HfO2(-111) (monoclinic, hydroxylated, terminal OH 2.3/nm², bridging OH 2.3/nm²), band of the rock of CH3 bonded to C (mixed with the twist of CH2 bonded to C and Zn; wag of CH2 bonded to C and Zn; the lower in wavenumber of 2 such; 2 modes per cell) at the reacting site after the step O-H* + ZnEt2 → O-ZnEt* + C2H6, 1.3 nm² cell / rev-vdW-DF2 (remark: not checked against measurements; the product may have lower forms) / surface-normal component of the infrared intensity per cell: 1.2 km/mol
interstitial O at the metastable form of the coincidence interface of Al-terminated θ-CuAl2(001) with Ta-terminated WC-type TaN(0001), one solute atom per 1.08 nm², matched at 3:15 surface cells, rotated by 15°, TaN strained by 0.1% and -3.7% / PBEsol (remark: the same calculation in r2SCAN missed its lab check; an idealized interface, with no sites tried inside the TaN; the clean interface may be only metastable; the conductor would break within itself first; the fracture surfaces are metastable) / change in Griffith work of interfacial separation per solute atom (Rice-Wang, negative if embrittling), solute on the CuAl2 fracture surface: -0.43 eV
GaAs, boron–hydrogen complex (B(Ga)–H(i)), charge -1, atom: B with 1 H at 1.20 Å and 3 As at 2.13 Å, part of the defect / r2SCAN / ground-state Bader charge of B: 0.78 e
bare molybdenum(110), Mo(CO)6 adsorbed on a full inhibitor layer of hexafluoroacetylacetone (enol) (bound by Hhfac → C5HO2F6* + ½ H2; 2.6 per nm²), 1.54 nm² cell / r2SCAN+rVV10 (remark: not checked against measurements) / E_ads of the molecule (negative = bound): -0.49 eV
low-density non-crystalline InGaZnO4 (mass density 5.24 g/cm³), O atom (neighbours Ga at 1.89 Å (which has 4 O), Ga at 1.96 Å (4 O), Ga at 2.01 Å (4 O); 1.77 Å from the defect) at an O vacancy (charge +2; the missing O was bonded to 2 Ga and 1 Zn; nearest metals Ga at 1.8 Å, Ga at 2.0 Å, Zn at 2.3 Å, Zn at 3.0 Å and Zn at 3.7 Å) / r2SCAN with a full core hole (remark: such values missed their lab check; a learned potential made the glass; includes a lasting rearrangement of the glass) / O K-edge XANES onset shift (same atom, with defect minus without): 0.19 eV / shift of the intensity-weighted mean energy of the O K-edge absorption vs. the same atom with the defect absent: -0.27 eV
3rd TS for Si-O cleavage with NH2O⁻(aq) as the etching species and the Si(OSiH3)2(OH)-OSiH3 cluster standing in for SiO2, 3 further explicit waters, etchant at 1 mol/L, associative path; at this point: Si-O breaks and H transfer / B3LYP-D4/C-PCM / r(Si–O_leaving): 1.735 angstrom / imaginary frequency magnitude: 905 cm-1
CH2SiH3⁻ + SiH3 channel of dissociative attachment to CH2(SiH3)2 in the gas phase, parent molecule: 1,3-disilapropane / ωB97M-V//ωB97X-D3(BJ) (remark: not checked against measurements) / Eth (thermochemical, 0 K): 2.75 eV
β-Ga2O3, nitrogen atom occupying an oxygen lattice site, threefold (two tetrahedral Ga neighbors) O site, neutral, 1 unpaired electron, averaged over directions / PBEsol (partly with r2SCAN force constants) + T-matrix and Boltzmann transport (remark: the same calculation in r2SCAN missed its lab check; leaves out scattering by the defect's spin or reorientation) / threshold defect concentration (10% decrease in lattice thermal conductivity κ_lat, 300 K): 4.9e+20 per cm³
aqueous cleavage of the B-O bond of [B(OH)3-OSiH3]⁻ (a cluster model of borosilicate glass) by F⁻, 3 further explicit waters, etchant at 1 mol/L, dissociative path / DLPNO-CCSD(T)/CBS//B3LYP-D4 plus ωB97M-V/SMD solvation (remark: this method missed its lab check; the change with temperature is unreliable; continuum solvation is poor at so high a charge) / log10 of the Eyring rate constant per bond (s⁻¹) at 80 °C and 1 M etchant: 1.2
Cl-for-O substitution in a monoclinic HfO2(010) stack with TiN(001) electrodes on both sides and 7.5 extra O per nm², 9.6 Å from the electrode's outer plane at interface 1, in the monoclinic HfO2, at a site bonded to 3 Hf, 9.4×10¹³ per cm² / LAK (remark: one site in one model; not checked against measurements) / E_form (EF = electrode Fermi level, μ referenced to molecular Cl2 and O2): 4.97 eV
initially bare C-type (bixbyite) In2O3(111) after 2-for-1 substitution of Cl for O at 0.6 O sites per square nanometer, reaction O(surface) + Cl2(g) → 2 Cl(surface) + 1/2 O2(g), 1.78 nm² cell / rev-vdW-DF2//r2SCAN+rVV10 (remark: not checked against measurements) / average ΔE of reaction over the coverage range from zero to the present coverage: -2.13 eV
aqueous species MoF6³⁻, octahedral, quartet / ωB97M-V/SMD//B3LYP-D4 with no outer waters / Wiberg bond index (WBI) between Mo and F: 0.40
a-SiO2 with 4.1 OH/nm², etch step (*O)2Si(OH)2 + HF(g) → (*O)2SiF(OH) + H2O(g) (HF replacing OH, with a neighbouring group of the surface as the proton's relay), at a site where one Si atom starts bonded to O at 1.60, O at 1.63, O at 1.64, O at 1.64 Å, 1.45 nm² cell / ωB97M-V//r2SCAN+rVV10 with a CCSD(T) cluster correction (remark: r2SCAN+rVV10 missed its lab check on barriers; one patch of a glass that a learned potential made; one site of one small amorphous model; the surface is metastable, as it has a lower form) / barrier height measured from the adsorbed state: 1.09 eV / ETS relative to the separated reactants: 0.39 eV / barrier for the reverse step, starting from the adsorbed products: 0.73 eV
single Ru adatom on Zn-substituted W(110) (Zn in 1/4 of the top layer) / transition-state theory on PBEsol with r2SCAN+rVV10's prefactor (remark: not checked against measurements; the added element's arrangement is assumed) / jump rate per path along the easiest diffusion direction at 25 °C: 1.4e-13 s⁻¹ / jump rate per path along the easiest diffusion direction at 100 °C: 1.6e-08 s⁻¹ / jump rate per path along the easiest diffusion direction at 250 °C: 0.0097 s⁻¹ / jump rate per path along the easiest diffusion direction at 400 °C: 15 s⁻¹
product complex of the gas-phase reaction CoCp2 + Si(OH)4 → Co(OSi(OH)3)Cp + CpH, doublet; second reactant: a molecular model of a silanol, in a model with no Si-H; surface modeled: silica / r2SCAN-D4//ωB97X-D3(BJ) (remark: not checked against measurements) / ΔH_298 with respect to the isolated reactants: 13.9 kJ mol⁻¹
O-doped wurtzite AlN with O on 6.25% of anion sites and charge-compensating vacancies on 2.08% of cation sites, (0001) film at -1% biaxial strain, Al47N45O3 cell / r2SCAN (remark: the same calculation in r2SCAN+rVV10 missed its lab check) / ε∞ perpendicular to c: 4.05 / high-frequency dielectric constant parallel to the c axis: 4.25
In-substituted Ga0.75Sc0.25N in the layered hexagonal phase, kept flat, with In at 16.7% cation-site occupancy, stress-free, one quasi-random Ga28Sc12In8N48 cell / r2SCAN+rVV10 / effective CN of Ga: 3.8 / mean bond length of gallium atoms: 1.990 angstrom / effective CN of In: 4.5 / mean bond length of indium atoms: 2.175 angstrom / effective CN of Sc: 4.6 / mean bond length of scandium atoms: 2.129 angstrom
substitutional F at the O site in a-InGaZnO with In:Ga:Zn = 4:1:1, at an O site originally bonded to In at 2.05 Å, In at 2.18 Å, In at 2.26 Å, In at 2.46 Å / r2SCAN (remark: a learned potential made the glass; not checked against measurements; one site in one model; in a larger cell the conduction band may take its electrons) / (+/-) CTL below the CBM: -1.24 eV
dissociation of an isolated SbCl2Br molecule into SbClBr and Cl⁻ upon capture of a free electron / PBE0-D3(BJ)//ωB97X-D3(BJ) (remark: not checked against measurements) / Eth (thermochemical, 0 K): -0.20 eV
H-covered diamond(001)-2×1, reaction CH3(g) + H* → CH4(g) (abstraction by a radical) at a surface C atom, 1.01 nm² cell / ωB97M-V//r2SCAN+rVV10 (remark: r2SCAN+rVV10 missed its lab check on barriers) / ΔE‡ (from the adsorbed state): 0.60 eV / TS energy vs. separated reactants: 0.47 eV / ΔE‡_rev (adsorbed products): 0.67 eV / effective energy barrier including the desorption step (largest climb from any state to any later state): 0.60 eV
ZrO2 [Pca21], arsenic at an interstitial site / r2SCAN with HSE06 band edges (remark: a lower state may be missing; the host's gap may be too narrow) / (3+/+) CTL above the VBM: 3.08 eV / (3+/+) CTL below the CBM: 2.41 eV
Al, zirconium–vacancy complex (Zr(Al)–V(Al)), in the lowest form on its migration path / RPBE (remark: the same calculation in PBEsol missed its lab check) / defect relaxation volume: 2.3 Å3
amorphous In-Zn oxide (In:Zn = 1:5), O atom (bonded to 1 In and 3 Zn; 3.28 Å from the defect) at an O vacancy (charge +2; the missing O was bonded to 2 In and 2 Zn; nearest metals In at 1.8 Å, Zn at 2.2 Å, Zn at 2.5 Å, In at 2.9 Å and Zn at 3.2 Å) / r2SCAN (remark: not checked against measurements; a learned potential made the glass; without the cell's charged background, about 0.2 eV higher per unit of positive charge; with the core hole its sign may differ) / initial-state O 1s core-level binding energy shift relative to the O average in the defect-free film: -0.39 eV / initial-state O 1s core-level shift (CLS) from the same atom's binding energy in the pristine structure: -0.14 eV
Si [Fd-3m], interstitial C at the Lomer edge dislocation, Burgers vector 1/2⟨110⟩, line along ⟨110⟩, glide plane (001), core structure: 5/7 ring, one defect per 15.4 Å of line / r2SCAN (remark: this method missed its lab check; the crystal between the cell's cores is strongly sheared) / Eb to the dislocation (Eb > 0 attractive), EF − E_VBM = 0.21 eV: 1.81 eV / Eb to the dislocation (Eb > 0 attractive), EF − E_VBM = 0.54 eV: 1.81 eV
non-crystalline In–Ga–Zn oxide with [In]:[Ga]:[Zn] = 1:2:1, Zn atom (neighbours O at 1.92, 1.94, 1.97 and 2.02 Å; nearest metal Zn at 2.93 Å; 4.67 Å from the defect) at an O vacancy (charge +1; the missing O was bonded to 3 Ga; nearest metals Ga at 1.7 Å, Ga at 2.7 Å, Ga at 3.2 Å, Zn at 3.3 Å and Zn at 3.4 Å) / r2SCAN (remark: a learned potential made the glass; this form is never the stable one in HSE06) / Ns↑ − Ns↓ in the atom's PAW sphere: 0.004 electrons / spin-up minus spin-down p occupancy of the atom's PAW sphere: 0.003 electrons / d-projected spin population within the atomic PAW sphere: 0.001 electrons
SiCl3N(CH3)2 adsorbed on Si-terminated ZrSi2(021) (axes c < a < b) / detailed balance with unit sticking on r2SCAN+rVV10//rev-vdW-DF2 (remark: the same calculation in rev-vdW-DF2 missed its lab check on binding energies) / log10 of the rate constant for desorption in s⁻¹ at 200 °C: 10.8 / log10 of the rate constant for desorption in s⁻¹ at 300 °C: 11.9 / log10 of the rate constant for desorption in s⁻¹ at 400 °C: 12.6
cubic BAs [F-43m] / r2SCAN + Boltzmann transport (3- and 4-phonon scattering) (remark: only informally compared with measurements) / isotopically pure lattice thermal conductivity at 300 K: 1710 W m-1 K-1
amorphous In-Zn oxide (In:Zn = 1:3), O atom (bonded to 1 In and 3 Zn; 1.64 Å from the defect) at interstitial H (charge +1; as a hydroxyl; nearest metals Zn at 2.1 Å, Zn at 2.4 Å, In at 2.6 Å, In at 2.7 Å and Zn at 2.7 Å) / r2SCAN (remark: such values missed their lab check; a learned potential made the glass; includes a lasting rearrangement of the glass) / electric quadrupole coupling constant C_Q of the O-17 nucleus: -3.74 MHz / quadrupolar asymmetry parameter ηQ: 0.21
gaseous Rh(PH3), name: (phosphine)rhodium / ωB97X-D3(BJ) / d(Rh–P): 2.145 angstrom
4H-SiC [P63mc], Ag on Si's site, on the hexagonal site of Si, net spin 3 μB at charge 0 and 2 μB at charge -1 / DD-r2SCAN (remark: the spin is unsure; such values missed their lab check) / vertical emission energy for radiative capture of an electron by the defect in charge state 0: 1.57 eV / vertical optical ionization energy, electron to the conduction band, initial charge state -1: 2.11 eV / vertical luminescence energy for valence-band hole capture, initial defect charge -1: 1.39 eV / vertical optical ionization energy, hole to the valence band, initial charge state 0: 1.93 eV
the gas-phase dissociation BMe2(AsH3) → BMe(AsH3) + CH3 / B2GP-PLYP-D3(BJ)//ωB97X-D3(BJ) (remark: not checked against measurements; a ground state's spin is unsure; the neutral has a lower form) / BDE at 0 K: 3.63 eV
amorphous Si3N4 with 4.3 NH2 and 4.3 NH per 100 Å² of surface, reaction [C3H4F3S]* + MoO2Cl2 → Cl* + [C3H4F3S]MoO2Cl at a full inhibitor layer of CF3C2H4SH (bound by CF3C2H4SH + NH2* → C3H4SF3* + NH3; 3.4 per nm²), 1.16 nm² cell, gas at 10 Pa / transition-state theory on rev-vdW-DF2//r2SCAN+rVV10 (remark: not checked against measurements; from a constrained structure, not a true saddle; its edge-sharing tetrahedra may be unusually reactive; one patch of a glass that a learned potential made; the slab has a lower form; the true top may be higher; with estimated vibrations) / Arrhenius parameter Ea for the rate constant from the adsorbed state at 400 °C: 0.38 eV / log10 k_fwd (k_fwd in s⁻¹, adsorbed reactant) at 400 °C: 9.5 / log kb (base 10, backward reaction, s⁻¹) at 400 °C: 9.1 / log10 of the reactive uptake coefficient at 400 °C: -5.0